DFT results

With optB88-vdW//rev-vdW-DF2, we obtain for the reaction W((CH3)3CN)2(N(CH3)2)2(g) + 6 O2(g) → W(s) + 12 CO(g) + 15 H2(g) + 2 N2(g) (remark: this method missed its lab check, putting depositions too far uphill) a ΔE_elec of reaction of -3.63 eV, a Gibbs reaction energy at 200 °C, all gases at 1 bar each of -21.65 eV, a Gibbs reaction energy at 300 °C, all gases at 1 bar each of -24.65 eV and a Gibbs reaction energy at 400 °C, all gases at 1 bar each of -27.68 eV.

Calculations on the reaction Cu(P(CH3)3)Cp(g) + [Al(CH3)2Cl]2(g) → Cu(s) + AlCp(g) + Al(CH3)Cl2(g) + P(CH3)3(g) + 3 CH3(g) with optB88-vdW//rev-vdW-DF2 (remark: this method missed its lab check, putting depositions too far uphill) yield a ΔE_elec of reaction of 7.16 eV, a Gibbs reaction energy at 200 °C, all gases at 1 bar each of 4.02 eV, a Gibbs reaction energy at 300 °C, all gases at 1 bar each of 3.45 eV and a Gibbs reaction energy at 400 °C, all gases at 1 bar each of 2.89 eV.

Calculations on the reaction Pt(CH2CHCH2)2(g) + 2 CH3CH2I(g) + H2(g) → Pt(s) + 5 C2H4(g) + 2 HI(g) with rev-vdW-DF2 (remark: this method missed its lab check, putting depositions too far uphill) yield a ΔE_elec of reaction of 1.72 eV, a Gibbs reaction energy at 200 °C, all gases at 1 bar each of -0.79 eV, a Gibbs reaction energy at 300 °C, all gases at 1 bar each of -1.26 eV and a Gibbs reaction energy at 400 °C, all gases at 1 bar each of -1.72 eV.

With r²SCAN+rVV10//rev-vdW-DF2, we obtain for the reaction Co(CH2CHCH2)(CO)3(g) + 2 SiH3N(CH3)2(g) → CoSi2(s) + CH3CHCH2(g) + 2 CH3NCH2(g) + 3 CO(g) + 7/2 H2(g) (remark: this method missed its lab check, putting depositions too far uphill) a ΔE_elec of reaction of 3.60 eV, a Gibbs reaction energy at 200 °C, all gases at 1 bar each of -1.02 eV, a Gibbs reaction energy at 300 °C, all gases at 1 bar each of -1.86 eV and a Gibbs reaction energy at 400 °C, all gases at 1 bar each of -2.70 eV.